Calculated properties

a-FeBP (atomic ratio Fe:B:P = 65:22:13) by r²SCAN (remark: a learned potential made the glass; this method failed its lab check) -> lattice thermal conductivity at 300 K 0.81 W/(m·K)
a-NiCoFeB (atomic ratio Ni:Co:Fe:B = 38:30:20:12) by r²SCAN (remark: a learned potential made the glass; some cells are partly ordered; this method failed its lab check) -> lattice thermal conductivity at 300 K 0.98 W/(m·K)
amorphous Fe82P13Zr5 by r²SCAN (remark: a learned potential made the glass; this method failed its lab check) -> lattice thermal conductivity at 300 K 0.82 W/(m·K)
a-Fe$_7$Co$_2$B by r²SCAN (remark: a learned potential made the glass; some cells are partly ordered; this method failed its lab check) -> lattice thermal conductivity at 300 K 0.99 W/(m·K)
a-FeCoSiP (atomic ratio Fe:Co:Si:P = 48:22:19:11) by r²SCAN (remark: a learned potential made the glass; this method failed its lab check) -> lattice thermal conductivity at 300 K 0.84 W/(m·K)
a-FeZrC (atomic ratio Fe:Zr:C = 74:17:9) by r²SCAN (remark: a learned potential made the glass; this method failed its lab check) -> lattice thermal conductivity at 300 K 0.78 W/(m·K)
a-CoWB (atomic ratio Co:W:B = 75:5:20) by r²SCAN (remark: a learned potential made the glass; this method failed its lab check) -> lattice thermal conductivity at 300 K 0.80 W/(m·K)
amorphous Fe69B26W5 by r²SCAN (remark: a learned potential made the glass; this method failed its lab check) -> lattice thermal conductivity at 300 K 0.78 W/(m·K)
a-FeNbSi (atomic ratio Fe:Nb:Si = 65:20:15) by r²SCAN (remark: a learned potential made the glass; some cells are partly ordered; this method failed its lab check) -> lattice thermal conductivity at 300 K 0.75 W/(m·K)
a-CoFeB (atomic ratio Co:Fe:B = 65:25:10) by r²SCAN (remark: a learned potential made the glass; some cells are partly ordered; this method failed its lab check) -> lattice thermal conductivity at 300 K 0.98 W/(m·K)
a-FeCoZr (atomic ratio Fe:Co:Zr = 58:28:14) by r²SCAN (remark: a learned potential made the glass; some cells are partly ordered; this method failed its lab check) -> lattice thermal conductivity at 300 K 0.83 W/(m·K)
a-FeCoYB (atomic ratio Fe:Co:Y:B = 55:20:5:20) by r²SCAN (remark: a learned potential made the glass; this method failed its lab check) -> lattice thermal conductivity at 300 K 0.81 W/(m·K)
a-CoFeBP (atomic ratio Co:Fe:B:P = 65:5:25:5) by r²SCAN (remark: a learned potential made the glass; this method failed its lab check) -> lattice thermal conductivity at 300 K 0.91 W/(m·K)
a-FeTiB (atomic ratio Fe:Ti:B = 62:12:26) by r²SCAN (remark: a learned potential made the glass; this method failed its lab check) -> lattice thermal conductivity at 300 K 0.86 W/(m·K)
a-Fe45Co35Zr5B15 (at.%) by r²SCAN (remark: a learned potential made the glass; this method failed its lab check) -> lattice thermal conductivity at 300 K 0.85 W/(m·K)
amorphous Fe72Co17P11 by r²SCAN (remark: a learned potential made the glass; some cells are partly ordered; this method failed its lab check) -> lattice thermal conductivity at 300 K 0.94 W/(m·K)